Computed values

crystal & symmetry & method & result \\
\hline
Ba2Bi2O5 & P21/c & r²SCAN & Pugh ratio (K/G) 1.93; longitudinal elastic wave velocity (vl) 3.29 km s⁻¹; vt 1.82 km s⁻¹; vm 2.03 km s⁻¹; θ_Debye 227 K; κph,min 0.54 W/m-K \\
Ra2MnUO6 & Fm-3m, no. 225 & r²SCAN+U & closest U–O contact distance 2.09 Å; closest Mn–O contact distance 2.20 Å; closest Ra–O contact distance 3.04 Å \\
Cs3AcSb2O8 & P-3m1, no. 164 & HSE06 & calculated lowest direct bandgap 4.57 eV; calculated SOC-corrected band gap 4.52 eV; calculated SOC-corrected minimum direct gap 4.52 eV \\
YNi4Sn12 & Im-3, no. 204 & r²SCAN & calculated VBM–CBM gap 0.0 eV \\